DFT results

Within PBEsol, S_Tl[0] (6-fold site) in rhombohedral Pd₃Tl₂S₂ (R3̄m) (pure-element reservoirs, 28-atom supercell) is found to have a formation enthalpy of 1.3 eV.
Within HSE06, V_Mo[0] in monoclinic TiMoGe₄ (C2/m) (pure-element reservoirs, 36-atom supercell) (remark: doubtful: it includes the strain energy of another functional's geometry) is found to have a formation enthalpy of 3.2 eV.
Cuᵢ[0] in tetragonal Al₂NP (P4̄m2) (pure-element reservoirs, 32-atom supercell) was studied in SevenNet-l3i5 (machine-learned potential), where its formation enthalpy equals 1.5 eV.
Liᵢ[0] in tetragonal AuGa₅Te₈ (P4̄2m) (pure-element reservoirs, 28-atom supercell) was studied in r²SCAN, where its formation enthalpy equals -0.7 eV.
V_Na[0] in tetragonal NaLiBa₂H₆ (P4/mmm) (pure-element reservoirs, 40-atom supercell) was studied in LDA (remark: doubtful: it includes the strain energy of another functional's geometry), where its formation enthalpy equals 2.9 eV.
Within PET-MAD-S 1.6 (machine-learned potential), Rh_In[0] in trigonal Mg₆RhIn₂ (P31m) (pure-element reservoirs, 54-atom supercell) is found to have a formation enthalpy of -0.3 eV.
V_F[0] in trigonal RbLiPdF₆ (P312) (pure-element reservoirs, 27-atom supercell) was studied in HSE06, where its formation enthalpy equals 2.3 eV.
Within SevenNet-l3i5+D3(BJ) (machine-learned potential), a neutral O interstitial in LiAlPb2O6 (R3) (40-atom cell, from the pure elements) is found to have a formation enthalpy of 1.5 eV.
Hᵢ[0] in monoclinic Hf₃PtSe₈ (C2/m) (pure-element reservoirs, 36-atom supercell) was studied in r²SCAN (remark: doubtful: it includes the strain energy of another functional's geometry), where its formation enthalpy equals 0.9 eV.
Within PBEsol, a neutral Cu interstitial in Cd2STe (Pmn21) (32-atom cell, from the pure elements) is found to have a formation enthalpy of 1.7 eV.
Within MACE-MPA-0 (machine-learned potential), Gaᵢ[0] in tetragonal Ga₂Sn₂Bi (I4/mmm) (pure-element reservoirs, 25-atom supercell) is found to have a formation enthalpy of 0.1 eV.
A neutral Al interstitial in ZrTa3Al2C2 (P3m1) (32-atom cell, from the pure elements) was studied in PET-MAD-S 1.6 (machine-learned potential), where its formation enthalpy equals 0.8 eV.
V_Zr[0] in hexagonal Zr₂S (P6₃/mmc) (24-atom simulation cell, S-rich chemical potentials) was studied in HSE06 (remark: doubtful: it includes the strain energy of another functional's geometry), where its formation enthalpy equals 1.5 eV.
Within HSE06, V_Fe[0] (site 3 of 4) in monoclinic Fe₄Co₅Ni₇ (P2/m) (pure-element reservoirs, 32-atom supercell) (remark: doubtful: it includes the strain energy of another functional's geometry) is found to have a formation enthalpy of 2.0 eV.
A neutral H interstitial in Rb2Na2ThO4 (C2/m) (27-atom cell, from the pure elements) was studied in MACE-MPA-0+D3(BJ) (machine-learned potential), where its formation enthalpy equals -0.2 eV.
Cᵢ[0] in cubic Mg₄Bi₃ (I4̄3d) (28-atom simulation cell, Bi-rich chemical potentials) was studied in HSE06 (remark: doubtful: it includes the strain energy of another functional's geometry), where its formation enthalpy equals 2.4 eV.
V_Ti[0] in tetragonal TiAgAl₂ (P4/mmm) (pure-element reservoirs, 32-atom supercell) was studied in SCAN+rVV10 (remark: doubtful: it includes the strain energy of another functional's geometry), where its formation enthalpy equals 2.1 eV.
Laᵢ[0] in triclinic La₃Ag₃In (P1̄) (pure-element reservoirs, 28-atom supercell) was studied in PBEsol, where its formation enthalpy equals 0.5 eV.
V_Cs[0] (4-fold site) in rhombohedral Cs₄ZnAs₂ (R3̄m) (pure-element reservoirs, 28-atom supercell) was studied in r²SCAN, where its formation enthalpy equals 1.8 eV.
Within PET-OMAD-S (machine-learned potential), Pt_Si[0] (site 2 of 3) in tetragonal La₂Pt₃InSi₄ (P4̄m2) (pure-element reservoirs, 30-atom supercell) is found to have a formation enthalpy of 1.2 eV.
Within WC, B_P[0] in orthorhombic B₅N₃P₂ (Imm2) (pure-element reservoirs, 70-atom supercell) (remark: doubtful: it includes the strain energy of another functional's geometry) is found to have a formation enthalpy of 0.5 eV.
A neutral Ag vacancy in BaMgAg (P4/nmm) (24-atom cell, from the pure elements) was studied in r²SCAN, where its formation enthalpy equals 0.9 eV.
V_Te[0] (next to 4 Ag and 2 Bi) in monoclinic Ag₃BiTe₄ (C2/m) (pure-element reservoirs, 24-atom supercell) was studied in HSE06 (remark: doubtful: it includes the strain energy of another functional's geometry), where its formation enthalpy equals 0.6 eV.
Within LDA, V_Au[0] in hexagonal CaAuAs (P6₃mc) (pure-element reservoirs, 24-atom supercell) (remark: doubtful: it includes the strain energy of another functional's geometry) is found to have a formation enthalpy of 0.9 eV.